Simulation summary

With DFT-r2SCAN, we obtain for a (011) slab of triclinic BiHf$_{4}$Zr$_{3}$O$_{16}$ (P1) a surface formation energy of 1.3 J/m^2.
With DFT-HSE06, we obtain for RbHgF3 (Pnma) a ΔH$_{f}$ of -2.0 eV atom⁻¹.
Experiment gives Bi2O3 (α) a band gap of 2.85 eV (indirect). With DD-RSH-CAM with spin-orbit coupling, we obtain for epsilon-Bi$_{2}$O$_{3}$ a calculated band gap of 3.9 eV.
Calculations on cubic Ti$_{3}$Zn$_{3}$C (Fd$\bar{3}$m) with DFT-r2SCAN yield a theoretical density of 6.15 g cm⁻³, an energy relative to the most stable decomposition products of -11 meV per atom, an E$_{coh}$ of 4.25 eV atom⁻¹ and a N(E$_{F}$) of 0.52 per eV per atom.
With DFT-r2SCAN, we obtain for the (110) surface of CsCuAu4 (Cmmm) a surface formation energy of 0.5 J/m^2.
Calculations on a (100) slab of tetragonal RbCdBrCl$_{2}$ (P4/mbm) with r2SCAN+rVV10 yield a surface formation energy of 0.3 J/m^2.
Calculations on orthorhombic La$_{3}$Ge$_{2}$Si (Cmcm) with DFT-r2SCAN yield a ΔH$_{f}$ of -0.9 eV atom⁻¹.
Calculations on rhombohedral ScTl$_{2}$B (R$\bar{3}$m) (NM calculation) with DFT-r2SCAN yield a cell volume per atom of 20 Å3/atom.
Calculations on the (001) surface of ThCo (I41/amd) (no spin) with r2SCAN+rVV10 yield a surface formation energy of 1.2 J/m^2.
Calculations on a (01$\bar{1}$2) slab of trigonal CuScS$_{2}$ (P3m1) with r2SCAN+rVV10 yield a surface formation energy of 0.7 J/m^2.
Calculations on a (001) slab of tetragonal YCo$_{2}$B$_{2}$ (I4/mmm) (NM calculation) with DFT-r2SCAN yield a WF of 2.2 eV.
With DFT-r2SCAN, we obtain for a (11$\bar{2}$6) slab of rhombohedral ScHf$_{2}$Ti$_{6}$N$_{9}$ (R$\bar{3}$) a surface formation energy of 1.5 J/m^2.